Ta2CoSe6 (P-1, No. 2) was studied in r²SCAN+rVV10, where its Co spin moment magnitude (with SOC) equals 1.18 μB and its total spin magnetization with SOC equals 0.79 μB per formula unit.

MgRu2O8 (P1) was studied in r²SCAN+rVV10, where its cell volume per atom equals 16.3 A^3/atom.

Within HSE06, the (20-1) surface of CaAl4O7 (C2/c) (ending in Al over 2 O, from the bulk band edges) is found to have a VBM depth below vacuum of 7.89 eV.

W_Mo–C_S in 2H-molybdenum disulfide was studied in HSE06, where its association energy for p-type limit, EF = Ev (energy cost of separating the pair) equals 0.01 eV, its association energy for EF = Ev + Eg/2 (energy cost of separating the pair) equals 0.00 eV, its association energy for n-type limit, EF = Ec (energy cost of separating the pair) equals -0.02 eV and its association energy for neutral defects (energy cost of separating the pair) equals 0.01 eV.

A random alloy of Hg0.486Cd0.514Te (F-43m) was studied in r²SCAN+rVV10, where its formation energy per atom equals -0.34 eV/atom.

Within r²SCAN+rVV10, AsP (C2/m, No. 12) is found to have a calculated monolayer bandgap Eg of 2.07 eV and a calculated minimum vertical band gap of the free-standing layer of 2.17 eV.

Hole self-trapping in PaRbS3 (Pm-3m, No. 221) was studied in r²SCAN+rVV10 (remark: no self-trapped carrier was found), where its energy gain upon self-trapping equals 0.00 eV.

Within HSE06, v_Zn–Al_Ga in IGZO (InGaZnO4) (P2/m, No. 10) (compositionally ordered alloy) (remark: Al_Ga–v_Zn can rearrange into a lower defect; shallow levels aren't counted) is found to have a lowest charge at which the defect is stable of -2 e.

SnMnLaSrO6 (P1, No. 1) was studied in r²SCAN+U, where its total magnetic moment per atom equals 0.40 μ_B/atom.

Within HSE06, the point defect Cd_i in wurtzite cadmium sulfide (P63mc, No. 186) (remark: further charges may be stable) is found to have a (2+/+) defect level above the top of the valence band of 1.90 eV, a (2+/+) defect level below the bottom of the conduction band of 0.33 eV, a (+/0) defect level above the top of the valence band of 2.12 eV and a (+/0) defect level below the bottom of the conduction band of 0.11 eV.

The point defect I_Se in β-indium monoselenide (at the allowed chemical potentials that minimize its formation energy) was studied in r²SCAN+rVV10 with HSE06 band edges, where its energy of formation for net charge +1 with the electron chemical potential at the VBM equals 0.08 eV, its energy of formation for net charge 0 with the electron chemical potential at the VBM equals 1.26 eV and its energy of formation for net charge -1 with the electron chemical potential at the VBM equals 2.64 eV.

The (0001) surface of Ba3ZnO4 (R-3c) (ending in half a plane of O over Ba3ZnO3) was studied in r²SCAN, where its perpendicular relaxation of the outermost oxygen atoms away from the slab's central plane equals -1.69 Å.

Within r²SCAN, the (110) surface of BaLaRh4 (F-43m) (ending in half a plane of Rh over BaLaRh2) is found to have a mean in-plane tensile surface stress of 1.6 N/m.

The (001) surface of Cd4TeSe3 (Pmm2, No. 25) (terminated by a half-occupied layer of Cd, with TeSe beneath, from the bulk band edges) was studied in HSE06, where its VBM depth below vacuum equals 5.61 eV.

The (011) surface of BaGeO3 (P212121) (ending in BaO over O) was studied in r²SCAN, where its perpendicular relaxation of the outermost barium atoms away from the slab's central plane equals -0.31 Å and its perpendicular relaxation of the outermost oxygen atoms away from the slab's central plane equals -0.04 Å.

The (010) surface of Cu4CaSr3O8 (Pmmm, No. 47) (terminated by a half-occupied layer of Cu4O4, with Sr3CaO4 beneath, from the bulk band edges) was studied in r²SCAN, where its conduction band minimum below the vacuum level equals 5.07 eV.